According to DFT (PBEsol), TiRh4Zn2Ga [P4/mmm] has a density of states within about 0.4 eV of the Fermi level of 0.252 states/eV per atom.